Relaxed structures from a DFT study of the reaction H2O → OH* + H* (dissociative adsorption) on bare Pd(111)

They can include metastable forms and reference structures, such as a clean host or a free molecule. Learned potentials proposed many of the starting structures, and made any amorphous part.

A slab (H2OPd64, net moment 25.1 μB), relaxed in r2SCAN+rVV10 with the first 32 atoms held:
67
Lattice="11.0037 0 0 -5.5019 9.5295 0 0 0 22.5" pbc="T T F"
Pd 0 1.589 6
Pd 2.751 1.589 6
Pd 5.503 1.589 6
Pd 8.254 1.589 6
Pd -1.375 3.971 6
Pd 1.375 3.971 6
Pd 4.127 3.971 6
Pd 6.878 3.971 6
Pd -2.751 6.354 6
Pd 0 6.354 6
Pd 2.751 6.354 6
Pd 5.503 6.354 6
Pd -4.127 8.736 6
Pd -1.376 8.736 6
Pd 1.375 8.736 6
Pd 4.127 8.736 6
Pd 1.375 0.794 8.246
Pd 4.127 0.794 8.246
Pd 6.878 0.794 8.246
Pd 9.629 0.794 8.246
Pd 0 3.177 8.246
Pd 2.751 3.177 8.246
Pd 5.503 3.177 8.246
Pd 8.254 3.177 8.246
Pd -1.375 5.559 8.246
Pd 1.375 5.559 8.246
Pd 4.127 5.559 8.246
Pd 6.878 5.559 8.246
Pd -2.751 7.942 8.246
Pd 0 7.942 8.246
Pd 2.751 7.942 8.246
Pd 5.503 7.942 8.246
Pd 2.754 0 10.475
Pd 8.256 0.001 10.473
Pd -1.373 2.382 10.475
Pd 1.38 2.381 10.471
Pd 4.128 2.381 10.471
Pd 6.879 2.381 10.475
Pd -2.748 4.764 10.475
Pd 0.002 4.763 10.472
Pd 2.754 4.771 10.485
Pd 5.506 4.764 10.473
Pd -4.124 7.147 10.472
Pd -1.373 7.148 10.471
Pd 1.383 7.144 10.485
Pd 4.121 7.143 10.491
Pd -5.499 9.528 10.473
Pd 0.002 9.529 10.472
Pd 0.006 1.59 12.728
Pd 2.756 1.586 12.73
Pd 5.506 1.587 12.729
Pd 8.257 1.589 12.73
Pd -1.371 3.969 12.731
Pd 1.374 3.959 12.722
Pd 4.137 3.958 12.722
Pd 6.884 3.969 12.73
Pd -2.744 6.352 12.729
Pd -0.008 6.351 12.722
Pd 5.521 6.352 12.724
Pd -4.118 8.736 12.729
Pd -1.372 8.735 12.731
Pd 1.373 8.745 12.722
Pd 4.138 8.747 12.724
Pd 2.761 6.355 12.772
O 2.614 6.273 15.099
H 2.481 5.323 15.225
H 1.74 6.666 15.228

A slab (H2OPd64, net moment 25.1 μB), relaxed in r2SCAN+rVV10 with the first 32 atoms held:
67
Lattice="11.0037 0 0 -5.5019 9.5295 0 0 0 22.5" pbc="T T F"
Pd 0 1.588 6
Pd 2.751 1.588 6
Pd 5.502 1.588 6
Pd 8.254 1.588 6
Pd -1.376 3.971 6
Pd 1.376 3.971 6
Pd 4.127 3.971 6
Pd 6.878 3.971 6
Pd -2.751 6.354 6
Pd 0 6.354 6
Pd 2.751 6.354 6
Pd 5.502 6.354 6
Pd -4.127 8.736 6
Pd -1.376 8.736 6
Pd 1.376 8.736 6
Pd 4.127 8.736 6
Pd 1.376 0.794 8.246
Pd 4.127 0.794 8.246
Pd 6.878 0.794 8.246
Pd 9.629 0.794 8.246
Pd 0 3.177 8.246
Pd 2.751 3.177 8.246
Pd 5.502 3.177 8.246
Pd 8.254 3.177 8.246
Pd -1.376 5.56 8.246
Pd 1.376 5.56 8.246
Pd 4.127 5.56 8.246
Pd 6.878 5.56 8.246
Pd -2.751 7.942 8.246
Pd 0 7.942 8.246
Pd 2.751 7.942 8.246
Pd 5.502 7.942 8.246
Pd 2.755 -0.001 10.475
Pd 5.505 -0.001 10.471
Pd 8.258 0.001 10.473
Pd -1.37 2.382 10.475
Pd 1.38 2.381 10.471
Pd 4.129 2.382 10.471
Pd 6.882 2.382 10.474
Pd -2.747 4.764 10.475
Pd 0.003 4.764 10.472
Pd 2.754 4.77 10.487
Pd 5.506 4.764 10.473
Pd -4.124 7.147 10.472
Pd -1.372 7.148 10.471
Pd 1.385 7.144 10.486
Pd 4.121 7.142 10.491
Pd -5.498 9.527 10.472
Pd 0.008 1.589 12.729
Pd 2.758 1.587 12.73
Pd 5.508 1.587 12.728
Pd 8.259 1.591 12.729
Pd -1.369 3.97 12.731
Pd 1.375 3.959 12.723
Pd 4.138 3.959 12.723
Pd 6.885 3.97 12.729
Pd -2.742 6.353 12.729
Pd -0.004 6.352 12.722
Pd 5.522 6.352 12.724
Pd -4.117 8.736 12.728
Pd -1.369 8.735 12.73
Pd 1.377 8.745 12.722
Pd 4.14 8.746 12.725
Pd 2.763 6.355 12.777
O 2.625 6.293 15.103
H 2.417 5.361 15.25
H 1.791 6.76 15.249

A slab (H2OPd64, net moment 24.8 μB), relaxed in r2SCAN+rVV10 with the first 32 atoms held:
67
Lattice="11.0037 0 0 -5.5019 9.5295 0 0 0 22.5" pbc="T T F"
Pd 0 1.589 6
Pd 2.751 1.589 6
Pd 5.503 1.589 6
Pd 8.254 1.589 6
Pd -1.375 3.971 6
Pd 1.375 3.971 6
Pd 4.127 3.971 6
Pd 6.878 3.971 6
Pd -2.751 6.354 6
Pd 0 6.354 6
Pd 2.751 6.354 6
Pd 5.503 6.354 6
Pd -4.127 8.736 6
Pd -1.376 8.736 6
Pd 1.375 8.736 6
Pd 4.127 8.736 6
Pd 1.375 0.794 8.246
Pd 4.127 0.794 8.246
Pd 6.878 0.794 8.246
Pd 9.629 0.794 8.246
Pd 0 3.177 8.246
Pd 2.751 3.177 8.246
Pd 5.503 3.177 8.246
Pd 8.254 3.177 8.246
Pd -1.375 5.559 8.246
Pd 1.375 5.559 8.246
Pd 4.127 5.559 8.246
Pd 6.878 5.559 8.246
Pd -2.751 7.942 8.246
Pd 0 7.942 8.246
Pd 2.751 7.942 8.246
Pd 5.503 7.942 8.246
Pd 0.005 0.02 10.506
Pd 2.756 -0.001 10.468
Pd -1.368 2.384 10.475
Pd 1.378 2.39 10.483
Pd 4.129 2.385 10.469
Pd 6.881 2.381 10.469
Pd -2.728 4.753 10.51
Pd 0.004 4.761 10.49
Pd 2.734 4.754 10.519
Pd 5.505 4.764 10.464
Pd -4.123 7.145 10.463
Pd -1.369 7.145 10.474
Pd 1.382 7.143 10.481
Pd 4.127 7.143 10.467
Pd 0.005 9.528 10.473
Pd 2.758 9.527 10.47
Pd 0.004 1.494 12.744
Pd 2.781 1.571 12.713
Pd 5.507 1.582 12.726
Pd 8.232 1.574 12.715
Pd 4.172 3.964 12.732
Pd 6.853 3.973 12.726
Pd 5.513 6.349 12.723
Pd -2.76 6.371 12.723
Pd -0.013 6.389 12.747
Pd -4.109 8.707 12.722
Pd -1.368 8.738 12.726
Pd 4.126 8.712 12.726
Pd 1.383 8.752 12.732
Pd -1.458 3.999 12.762
Pd 1.454 3.977 12.799
Pd 2.802 6.389 12.761
H 1.418 5.632 13.539
O -0.07 3.093 14.138
H -0.16 2.996 15.092

A slab (H2OPd64, net moment 24.6 μB), relaxed in r2SCAN+rVV10 with the first 32 atoms held:
67
Lattice="11.0037 0 0 -5.5019 9.5295 0 0 0 22.5" pbc="T T F"
Pd 0 1.589 6
Pd 2.751 1.589 6
Pd 5.503 1.589 6
Pd 8.254 1.589 6
Pd -1.375 3.971 6
Pd 1.375 3.971 6
Pd 4.127 3.971 6
Pd 6.878 3.971 6
Pd -2.751 6.354 6
Pd 0 6.354 6
Pd 2.751 6.354 6
Pd 5.503 6.354 6
Pd -4.127 8.736 6
Pd -1.376 8.736 6
Pd 1.375 8.736 6
Pd 4.127 8.736 6
Pd 1.375 0.794 8.246
Pd 4.127 0.794 8.246
Pd 6.878 0.794 8.246
Pd 9.629 0.794 8.246
Pd 0 3.177 8.246
Pd 2.751 3.177 8.246
Pd 5.503 3.177 8.246
Pd 8.254 3.177 8.246
Pd -1.375 5.559 8.246
Pd 1.375 5.559 8.246
Pd 4.127 5.559 8.246
Pd 6.878 5.559 8.246
Pd -2.751 7.942 8.246
Pd 0 7.942 8.246
Pd 2.751 7.942 8.246
Pd 5.503 7.942 8.246
Pd 0.001 0 10.468
Pd 2.751 0 10.464
Pd 5.504 -0.001 10.469
Pd -1.376 2.383 10.474
Pd 1.377 2.383 10.467
Pd 4.127 2.403 10.508
Pd 6.877 2.38 10.469
Pd -2.749 4.767 10.469
Pd 0 4.769 10.473
Pd 2.754 4.769 10.479
Pd 5.5 4.766 10.473
Pd -1.373 7.147 10.469
Pd 1.392 7.138 10.522
Pd 4.125 7.144 10.479
Pd 6.86 7.137 10.509
Pd 2.748 9.528 10.473
Pd -0.002 1.59 12.726
Pd 2.74 1.565 12.728
Pd 5.511 1.567 12.729
Pd 8.258 1.592 12.729
Pd 1.352 3.945 12.709
Pd 4.131 3.883 12.747
Pd -1.375 3.966 12.728
Pd 6.905 3.955 12.709
Pd -2.727 6.356 12.729
Pd 5.58 6.393 12.747
Pd -1.387 8.742 12.72
Pd -4.111 8.757 12.728
Pd 4.137 8.77 12.71
Pd -0.048 6.342 12.773
Pd 2.7 6.383 12.796
Pd 1.361 8.784 12.773
H 1.301 7.19 13.586
O 4.196 5.519 14.131
H 4.262 5.482 15.091

A slab (H2OPd64, net moment 24.3 μB), relaxed in r2SCAN+rVV10 with the first 32 atoms held:
67
Lattice="11.0037 0 0 -5.5019 9.5295 0 0 0 22.5" pbc="T T F"
Pd 0 1.589 6
Pd 2.751 1.589 6
Pd 5.503 1.589 6
Pd 8.254 1.589 6
Pd -1.375 3.971 6
Pd 1.375 3.971 6
Pd 4.127 3.971 6
Pd 6.878 3.971 6
Pd -2.751 6.354 6
Pd 0 6.354 6
Pd 2.751 6.354 6
Pd 5.503 6.354 6
Pd -4.127 8.736 6
Pd -1.376 8.736 6
Pd 1.375 8.736 6
Pd 4.127 8.736 6
Pd 1.375 0.794 8.246
Pd 4.127 0.794 8.246
Pd 6.878 0.794 8.246
Pd 9.629 0.794 8.246
Pd 0 3.177 8.246
Pd 2.751 3.177 8.246
Pd 5.503 3.177 8.246
Pd 8.254 3.177 8.246
Pd -1.375 5.559 8.246
Pd 1.375 5.559 8.246
Pd 4.127 5.559 8.246
Pd 6.878 5.559 8.246
Pd -2.751 7.942 8.246
Pd 0 7.942 8.246
Pd 2.751 7.942 8.246
Pd 5.503 7.942 8.246
Pd 0.003 0.023 10.515
Pd -1.369 2.378 10.475
Pd 1.38 2.387 10.478
Pd 4.135 2.383 10.468
Pd 6.883 2.381 10.469
Pd -2.748 4.765 10.46
Pd 0.009 4.764 10.486
Pd 2.732 4.753 10.532
Pd 5.501 4.765 10.466
Pd -4.126 7.148 10.466
Pd -1.367 7.143 10.473
Pd 1.382 7.145 10.481
Pd 4.127 7.146 10.476
Pd -2.745 9.525 10.467
Pd 0.006 9.527 10.473
Pd 2.756 9.527 10.471
Pd 2.809 1.557 12.703
Pd 5.527 1.579 12.726
Pd 8.257 1.58 12.724
Pd -1.414 3.981 12.694
Pd 4.187 3.962 12.731
Pd 6.89 3.967 12.721
Pd -2.741 6.349 12.72
Pd 5.52 6.345 12.726
Pd -4.1 8.698 12.726
Pd -1.355 8.725 12.725
Pd 1.394 8.748 12.732
Pd 4.139 8.723 12.733
Pd 0.024 1.534 12.77
Pd 1.425 3.938 12.83
Pd -0.007 6.37 12.752
Pd 2.798 6.372 12.763
H 1.401 5.604 13.548
O 0.65 2.69 14.387
H -0.092 3.108 14.845

A slab (H2OPd64, net moment 24.7 μB), relaxed in r2SCAN+rVV10 with the first 32 atoms held:
67
Lattice="11.0037 0 0 -5.5019 9.5295 0 0 0 22.5" pbc="T T F"
Pd 0 1.588 6
Pd 2.751 1.588 6
Pd 5.502 1.588 6
Pd 8.254 1.588 6
Pd -1.376 3.971 6
Pd 1.376 3.971 6
Pd 4.127 3.971 6
Pd 6.878 3.971 6
Pd -2.751 6.354 6
Pd 0 6.354 6
Pd 2.751 6.354 6
Pd 5.502 6.354 6
Pd -4.127 8.736 6
Pd -1.376 8.736 6
Pd 1.376 8.736 6
Pd 4.127 8.736 6
Pd 1.376 0.794 8.246
Pd 4.127 0.794 8.246
Pd 6.878 0.794 8.246
Pd 9.629 0.794 8.246
Pd 0 3.177 8.246
Pd 2.751 3.177 8.246
Pd 5.502 3.177 8.246
Pd 8.254 3.177 8.246
Pd -1.376 5.56 8.246
Pd 1.376 5.56 8.246
Pd 4.127 5.56 8.246
Pd 6.878 5.56 8.246
Pd -2.751 7.942 8.246
Pd 0 7.942 8.246
Pd 2.751 7.942 8.246
Pd 5.502 7.942 8.246
Pd 0.003 0.019 10.508
Pd 5.505 0 10.473
Pd -1.371 2.383 10.475
Pd 1.376 2.382 10.473
Pd 4.13 2.387 10.474
Pd 6.879 2.383 10.468
Pd -2.732 4.755 10.509
Pd 0.002 4.762 10.473
Pd 2.736 4.755 10.517
Pd 5.503 4.765 10.476
Pd -1.374 7.147 10.468
Pd 1.383 7.144 10.474
Pd 4.128 7.145 10.476
Pd 6.875 7.144 10.47
Pd -2.749 9.527 10.468
Pd 2.755 9.527 10.468
Pd 2.779 1.569 12.712
Pd 5.507 1.579 12.727
Pd 8.233 1.572 12.712
Pd 1.437 4.001 12.745
Pd 6.868 3.963 12.728
Pd -2.758 6.375 12.726
Pd 0.001 6.381 12.712
Pd -4.108 8.712 12.727
Pd -1.368 8.737 12.726
Pd 1.375 8.738 12.727
Pd 4.119 8.725 12.731
Pd 0.006 1.5 12.75
Pd 4.155 3.944 12.761
Pd -1.447 4.014 12.75
Pd 2.747 6.386 12.761
Pd 5.531 6.367 12.761
H 4.144 5.555 13.553
O -0.002 3.171 14.114
H 0.018 3.177 15.076
